Calculated properties

Task: estimate the rev-vdW-DF2 result for solid Cd(C11H22N2PSSe)2 (C11H22N2PSSe has SMILES CC(C)P(=S)(N=C([Se-])N1CCCC1)C(C)C) (molecular crystal, P-1, Z = 2 (primitive cell), ordered model of the disordered structure) (remark: this method missed its lab check on differences between like compounds; this functional's sublimation energies depend on the pseudopotentials).
Answer: E_sub (no ZPE or thermal corrections) 232.8 kJ/mol, sublimation enthalpy at 298 K from the static energy with a −2RT correction 227.8 kJ/mol, ΔE (crystal → unrelaxed gas-phase molecules) 243.4 kJ/mol and intramolecular energy change on going from the crystal conformation to the relaxed gas-phase conformation -10.6 kJ/mol

Q: What does rev-vdW-DF2 give for solid Cu(tfac)2 (molecular solid crystallizing in P-1, primitive cell containing 1 formula unit) (remark: this method missed its lab check on differences between like compounds; this functional's sublimation energies depend on the pseudopotentials)?
A: The E_sub (no ZPE or thermal corrections) is 128.4 kJ/mol, the molar sublimation enthalpy Δ_subH_m(298 K) is 121.9 kJ/mol, the ΔE (crystal → unrelaxed gas-phase molecules) is 131.7 kJ/mol and the intramolecular energy change on going from the crystal conformation to the relaxed gas-phase conformation is -3.3 kJ/mol.

Task: estimate the rev-vdW-DF2 result for the sublimation 1/2 Al2(OtBu)6(s) → AlC12H27O3(g) (molecular crystal, space group P-1, 1 formula unit per primitive cell, hypothetical packing copied from the In analogue, an ordered model of a disordered crystal) (remark: this method missed its lab check on differences between like compounds; this functional's sublimation energies depend on the pseudopotentials).
Answer: E_sub (no ZPE or thermal corrections) 203.8 kJ/mol and molar sublimation enthalpy Δ_subH_m(298 K) 199.5 kJ/mol

Task: estimate the r2SCAN+rVV10//rev-vdW-DF2 result for solid In(C5H10NOS)3 (C5H10NOS has SMILES CCN(CC)C(=O)[S-]) (molecular crystal, space group P-1, Z = 2 in the primitive cell) (remark: the same calculation in rev-vdW-DF2 missed its lab check on differences between like compounds).
Answer: E_sub (no ZPE or thermal corrections) 191.2 kJ/mol and molar sublimation enthalpy Δ_subH_m(298 K) 186.9 kJ/mol

Task: estimate the r2SCAN-D4//rev-vdW-DF2 result for the sublimation 1/2 Ga2(C3H7S)6(s) → GaC9H21S3(g) (C3H7S has SMILES CC(C)[S-]) (molecular crystal, space group P-1, 1 formula unit per primitive cell, hypothetical packing copied from the Al analogue, an ordered model of a disordered crystal) (remark: the same calculation in rev-vdW-DF2 missed its lab check on differences between like compounds).
Answer: E_sub (no ZPE or thermal corrections) 135.7 kJ/mol and sublimation enthalpy at 298 K from the static energy with a −2RT correction 130.7 kJ/mol

Q: What does rev-vdW-DF2 give for solid Al(C8H20N3)H2 (C8H20N3 has SMILES CN(C)CC[N-]CCN(C)C) (molecular crystal, space group Pbcn, 4 formula units per primitive cell) (remark: this method missed its lab check on differences between like compounds; this functional's sublimation energies depend on the pseudopotentials)?
A: The E_sub (no ZPE or thermal corrections) is 93.1 kJ/mol, the sublimation enthalpy at 298 K from the static energy with a −2RT correction is 88.2 kJ/mol, the ΔE (crystal → unrelaxed gas-phase molecules) is 95.0 kJ/mol and the intramolecular energy change on going from the crystal conformation to the relaxed gas-phase conformation is -1.9 kJ/mol.

Task: estimate the r2SCAN-D4//rev-vdW-DF2 result for solid Gd(C11H20NO2)3 (C11H20NO2 has SMILES COCCN=C(C)C=C([O-])C(C)(C)C) (molecular crystal, space group P21/c, 4 formula units per primitive cell) (remark: the same calculation in rev-vdW-DF2 missed its lab check on differences between like compounds).
Answer: E_sub (no ZPE or thermal corrections) 157.3 kJ/mol, sublimation enthalpy at 298 K from the static energy with a −2RT correction 152.3 kJ/mol and D4 dispersion correction to the static sublimation energy 115.4 kJ/mol

Task: estimate the r2SCAN-D4//rev-vdW-DF2 result for the sublimation 1/2 Ga2(C6H14NO)2(tBu)4(s) → GaC14H32NO(g) (C6H14NO has SMILES CC(C)(C)NCC[O-]) (molecular crystal, space group P21/c, Z = 2 in the primitive cell) (remark: the same calculation in rev-vdW-DF2 missed its lab check on differences between like compounds).
Answer: E_sub (no ZPE or thermal corrections) 97.3 kJ/mol and sublimation enthalpy at 298 K from the static energy with a −2RT correction 92.4 kJ/mol

Task: estimate the r2SCAN+rVV10//rev-vdW-DF2 result for crystalline Os(acac)3 (ordered model of a disordered molecular solid, space group P21/c, 4 formula units in the primitive cell, assumed isostructural with the ruthenium analog) (remark: the same calculation in rev-vdW-DF2 missed its lab check on differences between like compounds).
Answer: E_sub (no ZPE or thermal corrections) 153.8 kJ/mol and sublimation enthalpy at 298 K from the static energy with a −2RT correction 148.9 kJ/mol

Task: estimate the r2SCAN-D4//rev-vdW-DF2 result for solid Ru(C12H12) (C12H12 has SMILES c1c[cH-]c(CCc2ccc[cH-]2)c1) (molecular crystal, space group Pbca, 8 formula units per primitive cell, hypothetical packing copied from the Fe analogue) (remark: the same calculation in rev-vdW-DF2 missed its lab check on differences between like compounds).
Answer: E_sub (no ZPE or thermal corrections) 84.8 kJ/mol, sublimation enthalpy at 298 K from the static energy with a −2RT correction 79.8 kJ/mol and D4 dispersion correction to the static sublimation energy 53.0 kJ/mol

Task: estimate the PBE0-D4//rev-vdW-DF2 result for the sublimation Os2(C5HF6N2)2(CO)6(s) → Os2(C5HF6N2)2(CO)6(g) (C5HF6N2 has SMILES FC(F)(F)c1cc(C(F)(F)F)[n-]n1) (molecular crystal, space group P-421m, Z = 2 in the primitive cell) (remark: the same calculation in rev-vdW-DF2 missed its lab check on differences between like compounds).
Answer: E_sub (no ZPE or thermal corrections) 117.9 kJ/mol, molar sublimation enthalpy Δ_subH_m(298 K) 113.2 kJ/mol and D4 dispersion correction to the static sublimation energy 137.9 kJ/mol

Q: What does r2SCAN+rVV10//rev-vdW-DF2 give for solid Cu(C7H11N2)(C6H12) (C7H11N2 has SMILES CC([NH-])=CC1=NCCC1, C6H12 has SMILES C=CC(C)(C)C) (molecular crystal, P212121, Z = 4 (primitive cell)) (remark: the same calculation in rev-vdW-DF2 missed its lab check on differences between like compounds)?
A: The E_sub (no ZPE or thermal corrections) is 117.7 kJ/mol and the sublimation enthalpy at 298 K from the static energy with a −2RT correction is 112.7 kJ/mol.

Q: What does r2SCAN-D4//rev-vdW-DF2 give for solid Rh(cod)(C5H6B) (C5H6B has SMILES B1C=CC=C[CH-]1) (molecular crystal, P21/c, Z = 4 (primitive cell), ordered model of the disordered structure) (remark: the same calculation in rev-vdW-DF2 missed its lab check on differences between like compounds; the crystal's bond lengths may be wrong, to judge by measurements)?
A: The E_sub (no ZPE or thermal corrections) is 93.3 kJ/mol, the sublimation enthalpy at 298 K from the static energy with a −2RT correction is 88.4 kJ/mol and the D4 dispersion correction to the static sublimation energy is 64.8 kJ/mol.

Q: What does rev-vdW-DF2 give for Os3(CO)12 sublimation to OsC4O4 vapor (per 1/3 mol of Os3(CO)12) (molecular crystal, space group P21/c, Z = 4 in the primitive cell) (remark: this method missed its lab check on differences between like compounds; this functional's sublimation energies depend on the pseudopotentials)?
A: The E_sub (no ZPE or thermal corrections) is 186.7 kJ/mol and the molar sublimation enthalpy Δ_subH_m(298 K) is 180.5 kJ/mol.

Q: What does rev-vdW-DF2 give for solid Sn(tBu)Cl3 (molecular crystal, space group P21/m, Z = 2 in the primitive cell) (remark: this method missed its lab check on differences between like compounds; this functional's sublimation energies depend on the pseudopotentials)?
A: The E_sub (no ZPE or thermal corrections) is 87.9 kJ/mol, the molar sublimation enthalpy Δ_subH_m(298 K) is 83.4 kJ/mol, the ΔE (crystal → unrelaxed gas-phase molecules) is 101.4 kJ/mol and the intramolecular energy change on going from the crystal conformation to the relaxed gas-phase conformation is -13.6 kJ/mol.

Task: estimate the PBE0-D4//rev-vdW-DF2 result for solid Ir(C13H19)(cod) (C13H19 has SMILES C=C(C)[CH-]C1=CCC2CC1C2(C)C) (molecular crystal, space group P21, 4 formula units per primitive cell) (remark: the same calculation in rev-vdW-DF2 missed its lab check on differences between like compounds).
Answer: E_sub (no ZPE or thermal corrections) 107.1 kJ/mol, sublimation enthalpy at 298 K from the static energy with a −2RT correction 102.1 kJ/mol and D4 dispersion correction to the static sublimation energy 127.9 kJ/mol

Q: What does r2SCAN+rVV10//rev-vdW-DF2 give for the sublimation 1/2 Cu2(C12H30N5Si2)2(s) → CuC12H30N5Si2(g) (C12H30N5Si2 has SMILES CN(C)C(=N[Si](C)(C)C)N=C([N-][Si](C)(C)C)N(C)C) (molecular crystal, space group C2/c, 2 formula units per primitive cell) (remark: the same calculation in rev-vdW-DF2 missed its lab check on differences between like compounds)?
A: The E_sub (no ZPE or thermal corrections) is 236.8 kJ/mol and the sublimation enthalpy at 298 K from the static energy with a −2RT correction is 231.8 kJ/mol.

Q: What does PBE0-D4//rev-vdW-DF2 give for solid Ti(C8H14NO2)2(OiPr)2 (C8H14NO2 has SMILES CCN(CC)C(=O)C=C(C)[O-]) (molecular solid, P21/c, 4 f.u. per primitive cell, assumed isostructural with the zirconium analogue) (remark: the same calculation in rev-vdW-DF2 missed its lab check on differences between like compounds)?
A: The E_sub (no ZPE or thermal corrections) is 143.1 kJ/mol, the sublimation enthalpy at 298 K from the static energy with a −2RT correction is 138.2 kJ/mol and the D4 dispersion correction to the static sublimation energy is 160.2 kJ/mol.

Q: What does r2SCAN-D4//rev-vdW-DF2 give for solid Hf(C16H36N4P2)(Me)2 (C16H36N4P2 has SMILES CC(C)(C)[N-]P1N(C(C)(C)C)P([N-]C(C)(C)C)N1C(C)(C)C) (molecular crystal, space group P212121, 4 formula units per primitive cell, an ordered model of a disordered crystal) (remark: the same calculation in rev-vdW-DF2 missed its lab check on differences between like compounds)?
A: The E_sub (no ZPE or thermal corrections) is 110.7 kJ/mol, the sublimation enthalpy at 298 K from the static energy with a −2RT correction is 105.8 kJ/mol and the D4 dispersion correction to the static sublimation energy is 80.7 kJ/mol.

Q: What does r2SCAN-D4//rev-vdW-DF2 give for solid Al(py)Cl3 (molecular solid, P21/c, 4 f.u. per primitive cell, assumed isostructural with the gallium analogue) (remark: the same calculation in rev-vdW-DF2 missed its lab check on differences between like compounds)?
A: The E_sub (no ZPE or thermal corrections) is 109.4 kJ/mol, the sublimation enthalpy at 298 K from the static energy with a −2RT correction is 104.5 kJ/mol and the D4 dispersion correction to the static sublimation energy is 45.3 kJ/mol.

Task: estimate the rev-vdW-DF2 result for the sublimation In2(C6H9F3NO)2(Me)4(s) → In2(C6H9F3NO)2(Me)4(g) (C6H9F3NO has SMILES CC(C)(C)N=C([O-])C(F)(F)F) (molecular crystal, space group P21/c, 2 formula units per primitive cell, hypothetical packing copied from the Al analogue, an ordered model of a disordered crystal) (remark: this method missed its lab check on differences between like compounds; this functional's sublimation energies depend on the pseudopotentials).
Answer: E_sub (no ZPE or thermal corrections) 126.2 kJ/mol, sublimation enthalpy at 298 K from the static energy with a −2RT correction 121.3 kJ/mol, ΔE (crystal → unrelaxed gas-phase molecules) 133.1 kJ/mol and intramolecular energy change on going from the crystal conformation to the relaxed gas-phase conformation -6.9 kJ/mol

Task: estimate the rev-vdW-DF2 result for solid GeF4 (molecular crystal, space group I-43m, 1 formula unit per primitive cell) (remark: this method missed its lab check on differences between like compounds; this functional's sublimation energies depend on the pseudopotentials).
Answer: E_sub (no ZPE or thermal corrections) 35.8 kJ/mol, molar sublimation enthalpy Δ_subH_m(298 K) 30.8 kJ/mol, ΔE (crystal → unrelaxed gas-phase molecules) 35.8 kJ/mol and intramolecular energy change on going from the crystal conformation to the relaxed gas-phase conformation 0.0 kJ/mol

Task: estimate the rev-vdW-DF2 result for Zr(BH4)4 (solid) (molecular solid crystallizing in P-43m, primitive cell containing 1 formula unit) (remark: this method missed its lab check on differences between like compounds; the crystal has an imaginary mode; this functional's sublimation energies depend on the pseudopotentials).
Answer: E_sub (no ZPE or thermal corrections) 64.9 kJ/mol, molar sublimation enthalpy Δ_subH_m(298 K) 60.7 kJ/mol, ΔE (crystal → unrelaxed gas-phase molecules) 66.9 kJ/mol and intramolecular energy change on going from the crystal conformation to the relaxed gas-phase conformation -2.0 kJ/mol

Q: What does PBE0-D4//rev-vdW-DF2 give for solid Au(CNtBu)(CF3) (CF3 has SMILES F[C-](F)F) (molecular crystal, space group P21/c, 8 formula units per primitive cell, an ordered model of a disordered crystal) (remark: the same calculation in rev-vdW-DF2 missed its lab check on differences between like compounds; the crystal's structure is less sure, from a coarse mesh)?
A: The E_sub (no ZPE or thermal corrections) is 103.5 kJ/mol, the sublimation enthalpy at 298 K from the static energy with a −2RT correction is 98.5 kJ/mol and the D4 dispersion correction to the static sublimation energy is 73.9 kJ/mol.